Calculated properties

Task: estimate the HSE06 result for Se on the As site (Se_As) (4-fold site) in orthorhombic Ca2AgCu4As3 in No. 21 (1 of 9 replaced).
Answer: N(E) within ~0.4 eV of E_F 0.198 states/eV per atom

Task: estimate the LDA result for the (11-20) surface of trigonal SrMg2P2 in No. 164 (film 12.8 angstroms in thickness) (remark: doubtful: it includes the strain energy of another functional's geometry).
Answer: surface energy γ 1.00 J/m^2

Q: What does PBEsol give for the (100) surface of BaY2NiO5 in Immm (7.5 Å film) (remark: not the ground state)?
A: The electron affinity χ is 2.85 eV.

Task: estimate the r2SCAN+rVV10 result for Cl on the O site (Cl_O) (site 3 of 3) in monoclinic lanthanum zinc titanate (La2ZnTiO6) in No. 14 (1 of 24 replaced).
Answer: substitutional energy 4.29 eV